At the PBEsol level, TaRh2Zn (space group P4/mmm) (remark: without LO-TO splitting) shows a highest phonon wavenumber at q = 0 (without LO–TO splitting) of 212 cm-1.
According to HSE06+D3(BJ), Ta4Se3S5 (space group Cm) has a theoretical energy band gap of 0.00 eV.
At the rVV10 level, CaThBr6 (space group C2/m, No. 12) shows a softest optical mode frequency at q = 0 (negative if unstable) of 25.87 cm-1.
At the HSE06 level, Ta3Pd (space group Cmmm, No. 65) (remark: without LO-TO splitting) shows a highest phonon wavenumber at q = 0 (without LO–TO splitting) of 178 cm-1.
According to PET-MAD-S 1.6 (machine-learned potential), Cd2Zn2SSe3 (space group Amm2, No. 38) (remark: without LO-TO splitting) has a highest phonon wavenumber at q = 0 (without LO–TO splitting) of 269 cm-1.
According to vdW-DF2, Nb4Cu (space group Fmmm, No. 69) has a density of states within about 0.2 eV of the Fermi energy of 1.028 states/eV per atom.
At the PET-OMat-S (machine-learned potential) level, L12 CrPt3 (space group Pm-3m, No. 221) (+2.25% biaxial strain in the (110) plane) (remark: without LO-TO splitting) shows a highest phonon wavenumber at q = 0 (without LO–TO splitting) of 196 cm-1.
At the HSE12s level, HfTiGe2O8 (space group I-4, No. 82) shows a theoretical minimum direct band gap of 4.738 eV.
According to MN15-L, Ta2Se (space group P4/nmm) has a density of states within about 0.2 eV of the Fermi energy of 0.614 states/eV per atom.
According to GFN1-xTB (tight binding), GaAl3As2PSb (space group Cm, No. 8) (remark: without LO-TO splitting) has a highest phonon wavenumber at q = 0 (without LO–TO splitting) of 383 cm-1.
At the HSE06 level, Ba2GeS4 (space group P21/m) shows a formation energy from the elements of -1.64 eV atom⁻¹.
At the r2SCAN+D3(BJ) level, ordered GaTe0.75Se0.25 (space group Pm, No. 6) (+1.5% shear strain between [100] and [010]) shows an E(ε) − E(0) of 0.649 meV/atom and a shear stress τ of 0.477 GPa.